Simulation summary

* film of SiO2 on (001) Si0.5Ge0.5 fully strained to Si, interstitial H (charge -1; 1.0 Å into the amorphous SiO2 from the interface; nearest its centre are H at 0.0 Å, Si at 1.5 Å and O at 2.5 Å) in a stack: PBEsol on HSE06 geometries (remark: atoms' shifts narrowly missed their lab check; one small model of the interface; the alloy is an ordered stand-in; includes a wider rearrangement of the stack; atoms move off their sites) defect-induced initial-state ΔEB(O 1s) for one atom at a distance of 3.0 Å from the defect center -0.14 eV, defect-induced initial-state ΔEB(Si 2p) for one atom at a distance of 3.1 Å from the defect center -0.16 eV, defect-induced initial-state ΔEB(Si 2p) for one atom at a distance of 3.2 Å from the defect center -0.31 eV, defect-induced initial-state ΔEB(O 1s) for one atom at a distance of 3.2 Å from the defect center -0.05 eV, defect-induced initial-state ΔEB(Si 2p) for one atom at a distance of 3.5 Å from the defect center -0.15 eV, defect-induced initial-state ΔEB(O 1s) for one atom at a distance of 3.5 Å from the defect center -0.20 eV
* m-HfO2(001) on a-SiO2, O vacancy with 2 Al in place of 2 Hf beside it (charge +2; 1.2 Å into the monoclinic HfO2 from the interface; nearest its centre are O at 2.2 Å, O at 2.2 Å and O at 2.3 Å) in a stack: PBEsol on HSE06 geometries (remark: atoms' shifts narrowly missed their lab check; one small model of the interface; atoms move off their sites) initial-state O 1s BE shift due to the defect for the atom with the lower of 2 distinct values 2.2 Å from its center 0.07 eV, change in O 1s binding energy on introducing the defect (initial-state model, single atom, higher in value of 2 kinds of site 2.2 Å from the defect centre) 0.42 eV, defect-induced initial-state ΔEB(O 1s) for one atom at a distance of 2.3 Å from the defect center 0.68 eV, defect-induced initial-state ΔEB(O 1s) for one atom at a distance of 2.4 Å from the defect center 0.46 eV, defect-induced initial-state ΔEB(O 1s) for one atom at a distance of 2.8 Å from the defect center 2.99 eV, defect-induced initial-state ΔEB(Si 2p) for one atom at a distance of 2.9 Å from the defect center 0.46 eV
* Al2O3 on cation-terminated In0.5Ga0.5As(001), Ga dangling bond (backed by two As and one O) (charge +1; 0.8 Å into the In0.5Ga0.5As from the interface; nearest its centre are Ga at 0.0 Å, O at 1.8 Å and As at 2.4 Å) in a stack: PBEsol on HSE06 geometries (remark: atoms' shifts narrowly missed their lab check; one small model of the interface; the alloy is an ordered stand-in) defect-induced initial-state ΔEB(O 1s) for one atom at a distance of 4.2 Å from the defect center 0.17 eV, initial-state ΔBE(In 3d) due to the defect (avg. of 2 atoms, 4.3 Å from defect center) 0.23 eV, defect-induced initial-state ΔEB(As 3d) for one atom at a distance of 4.4 Å from the defect center 0.22 eV, defect-induced initial-state ΔEB(O 1s) for one atom at a distance of 4.4 Å from the defect center 0.17 eV
* amorphous ZrO2 on amorphous SiO2, O vacancy (charge 0; 2.8 Å into the amorphous ZrO2 from the interface; nearest its centre are O at 1.5 Å, O at 1.6 Å and Zr at 1.6 Å) in a stack: PBEsol on HSE06 geometries (remark: atoms' shifts narrowly missed their lab check; one small model of the interface; includes a wider rearrangement of the stack; atoms move off their sites) defect-induced initial-state ΔEB(O 1s) for one atom at a distance of 1.5 Å from the defect center -0.29 eV, defect-induced initial-state ΔEB(O 1s) for one atom at a distance of 1.6 Å from the defect center 0.10 eV, defect-induced initial-state ΔEB(Zr 3d) for one atom at a distance of 1.6 Å from the defect center -0.27 eV, defect-induced initial-state ΔEB(Zr 3d) for one atom at a distance of 2.3 Å from the defect center -0.40 eV, defect-induced initial-state ΔEB(O 1s) for one atom at a distance of 2.3 Å from the defect center 0.23 eV, defect-induced initial-state ΔEB(O 1s) for one atom at a distance of 2.5 Å from the defect center 0.09 eV
* nitrided SiO2/4H-SiC (polar faces), O vacancy (charge +2; 3.9 Å into the amorphous SiO2 from the interface at the Si face (0001) of 4H-SiC; nearest its centre are O at 2.3 Å, Si at 2.3 Å and Si at 2.5 Å) in a stack: PBEsol on HSE06 geometries (remark: atoms' shifts narrowly missed their lab check; one small model of the interface) defect-induced initial-state ΔEB(O 1s) for one atom at a distance of 3.9 Å from the defect center 0.80 eV, defect-induced initial-state ΔEB(Si 2p) for one atom at a distance of 4.0 Å from the defect center 1.70 eV, defect-induced initial-state ΔEB(Si 2p) for one atom at a distance of 4.1 Å from the defect center 1.53 eV, defect-induced initial-state ΔEB(Si 2p) for one atom at a distance of 4.2 Å from the defect center 0.66 eV
* W(001)/o-Hf0.5Zr0.5O2/W(001) capacitor with an excess of 6.0 O/nm², Al on W's site (0.6 Å outside the electrode's outer plane that the polarization points towards; nearest its centre are Al at 0.0 Å, O at 1.8 Å and O at 1.8 Å) in a stack: PBEsol on r2SCAN geometries (remark: atoms' shifts narrowly missed their lab check; one small model of the interface; the stack has a lower, rebuilt form) initial-state O 1s BE shift due to the defect for the atom with the lower of 2 distinct values 1.8 Å from its center -0.59 eV, change in O 1s binding energy on introducing the defect (initial-state model, single atom, higher in value of 2 kinds of site 1.8 Å from the defect centre) -0.41 eV, defect-induced initial-state ΔEB(O 1s) for one atom at a distance of 1.9 Å from the defect center 0.32 eV, defect-induced initial-state ΔEB(W 4f) for one atom at a distance of 2.7 Å from the defect center -0.01 eV, initial-state W 4f BE shift due to the defect for the atom with the lower of 2 distinct values 2.9 Å from its center 0.02 eV, change in W 4f binding energy on introducing the defect (initial-state model, single atom, higher in value of 2 kinds of site 2.9 Å from the defect centre) 0.08 eV
* non-crystalline HfO2 layer over a non-crystalline In2O3 underlayer, O vacancy with 2 N in place of 2 O beside it (charge +3; spin moment 1 μB; 1.0 Å into the amorphous In2O3 from the interface; nearest its centre are O at 1.7 Å, In at 1.8 Å and Hf at 2.2 Å) in a stack: PBEsol on HSE06 geometries (remark: atoms' shifts narrowly missed their lab check; one small model of the interface; includes a wider rearrangement of the stack; an unsure alignment; atoms move off their sites; the defect has rebonded away from its first site) defect-induced initial-state ΔEB(O 1s) for one atom at a distance of 4.1 Å from the defect center 0.22 eV, defect-induced initial-state ΔEB(Hf 4f) for one atom at a distance of 4.1 Å from the defect center 0.20 eV, defect-induced initial-state ΔEB(Hf 4f) for one atom at a distance of 4.5 Å from the defect center -0.12 eV, defect-induced initial-state ΔEB(In 3d) for one atom at a distance of 4.8 Å from the defect center 0.38 eV, defect-induced initial-state ΔEB(O 1s) for one atom at a distance of 5.5 Å from the defect center 0.35 eV, defect-induced initial-state ΔEB(O 1s) for one atom at a distance of 6.1 Å from the defect center 0.47 eV
* amorphous SiO2 film with TaN(001) top and bottom electrodes and 4.0 × 10¹⁴ cm⁻² of extra oxygen, O on N's site (in the electrode's outer plane; nearest its centre are O at 0.0 Å, Ta at 2.2 Å and Ta at 2.3 Å) in a stack: PBEsol on r2SCAN geometries (remark: atoms' shifts narrowly missed their lab check; one small model of the interface) defect-induced initial-state ΔEB(O 1s) for one atom at a distance of 3.2 Å from the defect center -0.05 eV, defect-induced initial-state ΔEB(N 1s) for one atom at a distance of 3.3 Å from the defect center 0.10 eV